DFT results

* W(110) (clean surface), reaction [C8H17S]* + Mo(CO)6 → [C8H17S]Mo(CO)5* + CO at a full inhibitor layer of 1-octanethiol (bound by OctSH → C8H17S* + ½ H2; 6.1 per nm²), 1.48 nm² cell, gas at 10 Pa: transition-state theory on optB88-vdW//r²SCAN+rVV10 (remark: not checked against measurements; from a constrained structure, not a true saddle; the final products' energy is unknown; with estimated vibrations) log10 of the net rate per site in s⁻¹, ignoring competing reactions (150 °C) -59.5, log10 of the net rate per site in s⁻¹, ignoring competing reactions (250 °C) -48.7, log10 of the net rate per site in s⁻¹, ignoring competing reactions (350 °C) -41.2
* HfO2(-111) (monoclinic, hydroxylated, terminal OH 2.3/nm², bridging OH 2.3/nm²), reaction O-H* + Hf(NMe2)4 → O-Hf(NMe2)3* + HNMe2 (Hf(NMe2)4 = tetrakis(dimethylamido)hafnium) at a full inhibitor layer of (dimethylamino)trimethylsilane (bound by SiMe3(NMe2) + H* → SiC3H9* + C2H7N; 3.1 per nm²), 1.31 nm² cell, gas at 10 Pa: transition-state theory on HSE06-D3(BJ)//r²SCAN+rVV10 (remark: not checked against measurements; from a constrained structure, not a true saddle; the final products' energy is unknown; with estimated vibrations) log10 of the net rate per site in s⁻¹, ignoring competing reactions (150 °C) -54.6, log10 of the net rate per site in s⁻¹, ignoring competing reactions (250 °C) -45.9, log10 of the net rate per site in s⁻¹, ignoring competing reactions (350 °C) -39.9